Computed values

Formula	Symmetry	Case	Theory	Remark	Result
tetragonal InGa₂As₂Sb	I4̄m2	(100)-oriented surface, 4.2 Å thick layer	r2SCAN	-	mean distance to the nearest neighbour 2.489 Å; distance between the film's outermost nuclei 3.221 Å; shortest distance between two atoms 2.391 Å
TiTaNb2C3	R3m	(11-20) surface, 7.8 Å film	r2SCAN	-	mean distance to the nearest neighbour 2.076 Å; distance between the film's outermost nuclei 6.185 Å; shortest distance between two atoms 2.015 Å
tetragonal LaAgOSe	P4/nmm	(100)-oriented surface, 8.2 Å thick layer	HSE06	-	mean distance to the nearest neighbour 2.449 Å; distance between the film's outermost nuclei 6.253 Å; shortest distance between two atoms 2.209 Å
rhombohedral hafnium zirconium vanadium nitride Hf₂ZrVN₄	R3m	(112̄0)-oriented surface, 6.3 Å thick layer	r2SCAN	-	mean distance to the nearest neighbour 2.053 Å; distance between the film's outermost nuclei 4.941 Å; shortest distance between two atoms 1.882 Å
rhombohedral palladium telluride Pd₂Te₃	R3̄c	(101̄1)-oriented surface, 5.8 Å thick layer	PBEsol	-	mean distance to the nearest neighbour 2.612 Å; distance between the film's outermost nuclei 4.034 Å; shortest distance between two atoms 2.578 Å
hafnium silicide Hf₃Si₂	-	thin (101)-oriented layer, approximately 8 Å thick, with Ta on the outermost Hf sites	PBEsol	-	mean distance to the nearest neighbour 2.583 Å; height between the outermost atoms 7.171 Å; distance from a replaced site to the nearest atom of the rest of the film 2.511 Å
MgZnSSe	P63mc	(10-10) surface, 6.9 Å film	HSE06	-	mean distance to the nearest neighbour 2.341 Å; distance between the film's outermost nuclei 6.623 Å; shortest distance between two atoms 2.213 Å
CoNiCu	P4mm	(110) surface, 3.5 Å film	PBEsol	-	mean distance to the nearest neighbour 2.348 Å; distance between the film's outermost nuclei 1.776 Å; shortest distance between two atoms 2.233 Å
orthorhombic V₂Pd₃ intermetallic	Cmcm	(001)-oriented surface, 8.7 Å thick layer	r2SCAN	-	mean distance to the nearest neighbour 2.488 Å; distance between the film's outermost nuclei 6.735 Å; shortest distance between two atoms 2.357 Å
tetragonal CoPtNi₂ intermetallic	I4/mmm	(100)-oriented surface, 7.2 Å thick layer	PBEsol	-	mean distance to the nearest neighbour 2.468 Å; distance between the film's outermost nuclei 5.457 Å; shortest distance between two atoms 2.445 Å
monoclinic zirconium titanium nitride Zr₂TiN₂	C2/m	(010)-oriented surface, 4.6 Å thick layer	r2SCAN	-	mean distance to the nearest neighbour 2.102 Å; distance between the film's outermost nuclei 2.510 Å; shortest distance between two atoms 2.037 Å
hexagonal calcium copper antimonide CaCuSb	P6₃/mmc	(112̄0)-oriented surface, 4.4 Å thick layer	r2SCAN	-	mean distance to the nearest neighbour 2.641 Å; distance between the film's outermost nuclei 2.519 Å; shortest distance between two atoms 2.521 Å
rhombohedral Pb₄SSe₂Te	R3m	(112̄0)-oriented surface, 6.5 Å thick layer	HSE06	-	mean distance to the nearest neighbour 2.759 Å; distance between the film's outermost nuclei 4.703 Å; shortest distance between two atoms 2.503 Å
Fe₂CoPt₃ intermetallic	-	thin (010)-oriented layer, thickness ≈ 11 Å, indexed as {110} in the underlying tetragonal cell, Cu substituted for the outermost Fe	PBEsol	-	mean distance to the nearest neighbour 2.578 Å; height between the outermost atoms 9.407 Å; distance from a replaced site to the nearest atom of the rest of the film 2.635 Å
orthorhombic Pd₅NiGeSi₂	Amm2	(010)-oriented surface, 5.6 Å thick layer	r2SCAN	-	mean distance to the nearest neighbour 2.354 Å; distance between the film's outermost nuclei 3.939 Å; shortest distance between two atoms 2.306 Å
Y2Cr2CSi2	C2/m	(100) surface, 12.8 Å film	r2SCAN	doubtful	mean distance to the nearest neighbour 2.245 Å; distance between the film's outermost nuclei 12.21 Å; shortest distance between two atoms 1.895 Å
Ca3SeC3	P-6m2	(11-20) surface, 4.0 Å film	HSE06	-	mean distance to the nearest neighbour 2.006 Å; distance between the film's outermost nuclei 2.724 Å; shortest distance between two atoms 1.317 Å
L12 Fe₃Ge	-	(311)-oriented surface, 6.5 Å thick layer	PBEsol	-	mean distance to the nearest neighbour 2.428 Å; distance between the film's outermost nuclei 5.388 Å; shortest distance between two atoms 2.405 Å
potassium ytterbium sulfide KYbS₂	-	thin (112̄0)-oriented layer, approximately 8 Å thick, with Rb on the outermost K sites	PBEsol	-	mean distance to the nearest neighbour 2.743 Å; height between the outermost atoms 6.667 Å; distance from a replaced site to the nearest atom of the rest of the film 3.331 Å
HgGa2Se2	-	(010) film, about 9 Å thick ({11-20} on the underlying hexagonal axes), with Te for the outermost Se	PBEsol	-	mean distance to the nearest neighbour 2.589 Å; height between the outermost atoms 8.226 Å; distance from a replaced site to the nearest atom of the rest of the film 2.503 Å
GaSnTe	R-3m	sheet, 1 layer	r²SCAN+D3(BJ)	-	mean distance to the nearest neighbour 2.651 Å; height between the outermost atoms 8.648 Å; lattice constant a 4.296 Å
B19 TiAu	Pmma	(100)-oriented surface, 18.4 Å thick layer	r2SCAN	-	mean distance to the nearest neighbour 2.798 Å; distance between the film's outermost nuclei 16.14 Å; shortest distance between two atoms 2.757 Å
tetragonal Ti₂Fe intermetallic	I4/mmm	(110)-oriented surface, 6.3 Å thick layer	r2SCAN	-	mean distance to the nearest neighbour 2.457 Å; distance between the film's outermost nuclei 4.170 Å; shortest distance between two atoms 2.419 Å
Pt₅Ag₆ intermetallic	-	thin (100)-oriented layer, ~9 Å thick ({211} of the parent cubic lattice), outermost Pt replaced by Au	PBEsol	-	mean distance to the nearest neighbour 2.757 Å; height between the outermost atoms 8.197 Å; distance from a replaced site to the nearest atom of the rest of the film 2.754 Å
trigonal platinum silver telluride Pt₂AgTe₃	P3̄m1	(0001)-oriented surface, 15.5 Å thick layer	r2SCAN	-	mean distance to the nearest neighbour 2.662 Å; distance between the film's outermost nuclei 13.59 Å; shortest distance between two atoms 2.610 Å
D4 AgSbTe₂	-	(110)-oriented surface, 9.0 Å thick layer	r2SCAN	-	mean distance to the nearest neighbour 2.889 Å; distance between the film's outermost nuclei 6.099 Å; shortest distance between two atoms 2.833 Å
rhombohedral iridium palladium arsenide IrPd₃As₈	R3̄	(0001)-oriented surface, 3.5 Å thick layer	r2SCAN	-	mean distance to the nearest neighbour 2.538 Å; distance between the film's outermost nuclei 1.608 Å; shortest distance between two atoms 2.511 Å
monoclinic WReS₃Se	Cm	free-standing 2D crystal, 3L	r²SCAN+D3(BJ)	-	mean distance to the nearest neighbour 2.403 Å; height between the outermost atoms 15.98 Å; mean spacing of the layers 6.306 Å
V3Ru2	P4/mmm	(110) surface, 4.2 Å film	r2SCAN	-	mean distance to the nearest neighbour 2.443 Å; distance between the film's outermost nuclei 2.087 Å; shortest distance between two atoms 2.432 Å
4Hb-TaS₂	P6₃/mmc	free-standing 2D crystal, 3L	r²SCAN+D3(BJ)	-	mean distance to the nearest neighbour 2.464 Å; height between the outermost atoms 14.92 Å; mean spacing of the layers 5.937 Å
Au₃CuIn intermetallic	-	thin (100)-oriented layer, around 8 Å in thickness, indices relative to the ordered structure's axes, outermost In exchanged for Ga	PBEsol	-	mean distance to the nearest neighbour 2.603 Å; height between the outermost atoms 6.120 Å; distance from a replaced site to the nearest atom of the rest of the film 2.580 Å
tetragonal Nb₅Ru intermetallic	P4/mmm	(110)-oriented surface, 9.1 Å thick layer	r2SCAN	-	mean distance to the nearest neighbour 2.716 Å; distance between the film's outermost nuclei 6.866 Å; shortest distance between two atoms 2.547 Å